Computed values

With r²SCAN+rVV10, we obtain for Ibam Ba2ZnSb2(110) on I4/mcm TlSe(100) a work of separation W_sep of 0.978 J/m^2, a shortest interatomic distance across the interface of 2.60 Å and an interface dipole potential of -2.39 eV.
Calculations on Pnnm PtGe2(010) on P4/mmm TiAlN2(001) [rock salt (100)] with r²SCAN+rVV10 yield a work of separation W_sep of 1.97 J/m^2, a shortest interatomic distance across the interface of 2.71 Å and a Φ(film) − Φ(substrate) of 3.04 eV.
Calculations on a SiSe2(010)/CdP2(100) junction with r²SCAN+rVV10 yield a work of separation W_sep of 0.264 J/m^2, a shortest interatomic distance across the interface of 2.92 Å and an interface dipole potential of -0.396 eV.
With r²SCAN+rVV10, we obtain for a Pt(100)/Ba2OTe(001) junction (remark: this method failed a lab check: work of separation) a work of separation W_sep of 1.52 J/m^2.
With r²SCAN+rVV10, we obtain for a Zr(0001) coating on BaO-terminated BaZrO3(001) (remark: this method failed a lab check: a work of adhesion's change between two substrates) a work of separation W_sep of 1.42 J/m^2, an adhesion energy Wad (capped at twice the metal's surface energy) of 1.42 J/m^2 and a wetting angle of 106 deg.
Calculations on a CoAl(110)/ThN(100) junction with r²SCAN+rVV10 yield a work of separation W_sep of 2.51 J/m^2, a shortest interatomic distance across the interface of 2.73 Å and a Φ(film) − Φ(substrate) of 2.76 eV.
Calculations on an Al4CO4(110)/ZnTiO3(0001) junction with r²SCAN+rVV10 yield a work of separation W_sep of 1.35 J/m^2, a shortest interatomic distance across the interface of 1.84 Å and an interface dipole potential of 0.785 eV.
With r²SCAN+rVV10, we obtain for an InN(0001)A/RbNdO2(0001) junction a work of separation W_sep of 0.460 J/m^2, a shortest interatomic distance across the interface of 3.04 Å and an interface dipole potential of 2.80 eV.
Calculations on P42/mnm RuO2(110) on P63/mmc Mg(10-10) with r²SCAN+rVV10 yield a work of separation W_sep of 3.35 J/m^2, a shortest interatomic distance across the interface of 1.89 Å and a Φ(film) − Φ(substrate) of 1.82 eV.
Calculations on a Ta3B2(100)/Ti2AlN(10-10) junction with r²SCAN+rVV10 yield a work of separation W_sep of 2.63 J/m^2, a shortest interatomic distance across the interface of 2.24 Å and a Φ(film) − Φ(substrate) of 0.167 eV.
With r²SCAN+rVV10, we obtain for a RbLuO2(10-14)/Ta3N5(001) junction a work of separation W_sep of 1.57 J/m^2, a shortest interatomic distance across the interface of 1.95 Å and an interface dipole potential of -2.53 eV.
Calculations on a Ba2ZnBi2(110)/Sb2Te2Se(0001) junction with r²SCAN+rVV10 yield a work of separation W_sep of 0.408 J/m^2, a shortest interatomic distance across the interface of 3.38 Å and an interface dipole potential of -1.45 eV.